* Ba₃CeAl₂O₈ in #164: hybrid DFT (HSE06) calculated band gap 3.3 eV
* Cs2YPaSe4 in P2/m: hybrid DFT (HSE06) calculated band gap 0.0 eV
* FrTi₃F₉ in #12: hybrid DFT (HSE06) calculated band gap 0.0 eV
* Ba2Ca2P2O in I4/mmm: GW (G₀W₀@r2SCAN) calculated band gap 1.5 eV
* KCd₄V₃O₁₂ in #9: hybrid DFT (HSE06) calculated band gap 4.0 eV
* La₂Cu₄Ge₃As in #99: DFT (r2SCAN) calculated band gap 0.0 eV
* CaCo(AsO₄)F in #15: hybrid DFT (HSE06) calculated band gap 4.4 eV
* C13H19NO4S in P21: hybrid DFT (HSE06) calculated band gap 4.9 eV
* K₂Co(SeO₄)₂·6H₂O in #14: r2SCAN+U calculated band gap 3.8 eV
* TlCl₄ in #12: hybrid DFT (HSE06) calculated band gap 3.0 eV
* Ca₂Pd₃Ge₂ in #12: DFT (r2SCAN) calculated band gap 0.0 eV
* Ni3CuAl2 in Cmmm: DFT (r2SCAN) calculated band gap 0.0 eV
* Sr(SH)2 in P-3m1: hybrid DFT (HSE06) calculated band gap 4.6 eV
* Na2InTiS4 in P2/m: hybrid DFT (HSE06) calculated band gap 1.7 eV
* Ca2Co in Pnma: r2SCAN+rVV10 calculated band gap 0.0 eV
* CuPt-ordered Ga₂AsP in #160: hybrid DFT (HSE06) calculated band gap 1.9 eV; vs measured: GaP0.5As0.5 (alloy, F-43m): band gap 2.05 eV
* Cs₂AgCmBr₆ in #225: hybrid DFT (HSE06) calculated band gap 4.2 eV
* orthorhombic Sb₂Se₃: hybrid DFT (HSE06) calculated band gap 0.8 eV; vs measured: band gap 1.2 eV (orthorhombic)
* Rb₆(PF₆)F₆ in #148: hybrid DFT (HSE06) calculated band gap 0.1 eV
* Tl2HfW3O12 in R-3m: hybrid DFT (HSE06) calculated band gap 4.0 eV
* CaBi₂(O₂)(PO₄)₂ in #43: hybrid DFT (HSE06) calculated band gap 3.1 eV
* Li3SbSe4 in I-42m: hybrid DFT (HSE06) calculated band gap 2.4 eV
* NaGeAsO₅ in #15: hybrid DFT (HSE06) calculated band gap 3.9 eV
* AlNbVO₆ in #102: hybrid DFT (HSE06) calculated band gap 3.0 eV
* Ni₂VSe₄ in #111: hybrid DFT (HSE06) calculated band gap 0.0 eV
* CsPdAlF₆ in #62: hybrid DFT (HSE06) calculated band gap 3.8 eV
* C₂₀S₂F₁₄ in #12: r2SCAN+rVV10 calculated band gap 2.1 eV
* CuMg(SeO₄)₂ in #14: r2SCAN+U calculated band gap 2.5 eV
* MgIrP in P21/c: DFT (r2SCAN) calculated band gap 0.0 eV
* V₃RuIr₂ in #123: DFT (r2SCAN) calculated band gap 0.0 eV
* C₆H₁₅N₃O₇ in #4: hybrid DFT (HSE06) calculated band gap 5.7 eV
* K₄InCl₅ in #12: hybrid DFT (HSE06) calculated band gap 4.5 eV